First-principles data

When delafossite CuO2Sc (R-3m, rhombohedral) (-1.2% [0001] uniaxial strain) is calculated with DFT-PBEsol, the softest optical mode frequency at q = 0 (negative if unstable) is 132.9 cm^-1, the orientationally averaged electronic relative permittivity εr,∞ is 6.063, the direction-averaged n(0) is 2.462 and the birefringence (ne − no) is -0.175.
We ran DFT-PBEsol on wurtzite AlAs and found that its softest optical mode frequency at q = 0 (negative if unstable) is 67.03 cm^-1 and its orientationally averaged electronic relative permittivity εr,∞ is 9.541. Measurements on AlAs (zincblende, F-43m) find an electronic permittivity of 8.48.
When Ge3Hf3N8 (Pm, monoclinic) is calculated with PET-OMat-S (machine-learned potential), the softest optical mode frequency at q = 0 (negative if unstable) is -50.50 cm^-1.
When wurtzite GeSi (P63mc, hexagonal) is calculated with MACE-MPA-0 (machine-learned potential), the softest optical mode frequency at q = 0 (negative if unstable) is 91.37 cm^-1.
We ran SevenNet-0 (machine-learned potential) on ZrNbCl6 (Fm-3m) and found that its softest optical mode frequency at q = 0 (negative if unstable) is -83.75 cm^-1.
When 1T-PtSe2 (uniaxially strained by +2% along [0001], zero transverse strain) is calculated with PBE+D3(BJ), the softest optical mode frequency at q = 0 (negative if unstable) is 160.3 cm^-1.
When MoO6W (P4cc, tetragonal) ((001) biaxial strain, ε = -0.8%) is calculated with DFT-PBEsol, the softest optical mode frequency at q = 0 (negative if unstable) is -160.3 cm^-1.
When I2Mg (R-3m, rhombohedral) ((0001) biaxial strain, ε = -0.8%) is calculated with vdW-DF, the softest optical mode frequency at q = 0 (negative if unstable) is 62.80 cm^-1.
When α-Ti is calculated with DFT (r2SCAN), the softest optical mode frequency at q = 0 (negative if unstable) is 148.4 cm^-1.
When C4Hf5Ta (P-3m1, trigonal) is calculated with MACE-MPA-0 (machine-learned potential), the softest optical mode frequency at q = 0 (negative if unstable) is -29.83 cm^-1.
We ran EAM (force field) on MgCu2-type Fe2Zr and found that its softest optical mode frequency at q = 0 (negative if unstable) is 178.8 cm^-1.
We ran DFT (LDA) on Al3AsSb2 (P3m1, trigonal) ((11-20) biaxial strain, ε = -3%) and found that its softest optical mode frequency at q = 0 (negative if unstable) is 42.38 cm^-1.